Q: What does r²SCAN give for monoclinic TiCrLi2S4 (space group P2/m, No. 10)?
A: The formation energy from the elements is -1.44 eV atom⁻¹.

Task: estimate the r²SCAN result for triclinic Cu2Ba2Te4O11Br2 (space group P-1, No. 2).
Answer: formation energy from the elements -1.52 eV atom⁻¹

Q: What does r²SCAN give for rhombohedral LaSb5O12 (space group R-3m, No. 166)?
A: The formation energy from the elements is -1.88 eV atom⁻¹.

Q: What does r²SCAN give for monoclinic Sn3Au2La (space group C2/m, No. 12)?
A: The formation energy from the elements is -0.50 eV atom⁻¹.

Task: estimate the r²SCAN result for cubic SnAgPd2 (space group Fm-3m, No. 225).
Answer: formation energy from the elements -0.38 eV atom⁻¹

Task: estimate the r²SCAN+rVV10 result for orthorhombic MgAgRbS2 (space group Cmme, No. 67).
Answer: formation energy from the elements -1.16 eV atom⁻¹

Task: estimate the r²SCAN result for tetragonal ZnRhNiV (space group P4mm, No. 99).
Answer: formation energy from the elements -0.33 eV atom⁻¹

Q: What does r²SCAN+rVV10 give for orthorhombic Cs2Se2S (space group Cmc21, No. 36)?
A: The formation energy from the elements is -0.98 eV atom⁻¹.

Q: What does r²SCAN give for tetragonal AgRh2Hf (space group P4/mmm, No. 123)?
A: The formation energy from the elements is -0.56 eV atom⁻¹.

Task: estimate the r²SCAN+rVV10 result for Rb3LaPu2Te6 (space group C2/m).
Answer: formation energy from the elements -1.55 eV atom⁻¹

Q: What does r²SCAN+rVV10 give for tetragonal ordered Zr0.5Ti0.5Bi2 (space group I422, No. 97)?
A: The formation energy from the elements is -0.28 eV atom⁻¹.

Task: estimate the r²SCAN result for trigonal CoZnSr2O2Se2 (space group P3m1, No. 156).
Answer: formation energy from the elements -1.88 eV atom⁻¹